Computed values

With hybrid DFT (HSE06), we obtain for Ti(Al)–Y(Al) in wurtzite aluminum nitride in P63mc (charge -1, spin 1, about Cs symmetry, nucleus: N with 2 Al at 1.81 Å, 1 Y at 2.12 Å and 1 Ti at 2.18 Å, 2.18 Å from the atom with the most spin) a ¹⁴N HFC principal value A_ii (lowest in magnitude) of -2.30 MHz, an intermediate-magnitude principal value of the ¹⁴N hyperfine tensor of -2.46 MHz, a largest-magnitude principal value of the ¹⁴N hyperfine tensor of -3.93 MHz and a part of the ¹⁴N hyperfine constant a_iso due to core-electron spin polarization of -0.13 MHz.